Simulation summary

[DFT-r2SCAN] N on Si's site with added H near the interface of SiO2 on Si0.75Ge0.25(001) strained to Si, 2.4 Å into the Si0.75Ge0.25 from interface 1 (remark: one site in one model; shallow levels aren't counted; includes a wider rearrangement of the stack): equilibrium trap charge state with the Fermi level at Ev of Si0.75Ge0.25 = 0.00 e, lowest-energy charge state with the Fermi level at the Si0.75Ge0.25 CBM = -1 e